Simulation summary

[r²SCAN+rVV10] OH-terminated α-cristobalite SiO2(101) with 4.9 OH nm⁻² as single silanols, reaction O-H* + Pd(acac)2 → O-Pd(acac)* + Hacac (first ligand exchange), 1.63 nm² cell (remark: this method missed its lab check on barriers): ΔE‡ relative to the adsorbed reactants = 1.10 eV, TS energy relative to isolated reactants = -0.43 eV, reverse barrier height measured from the adsorbed product state = 0.40 eV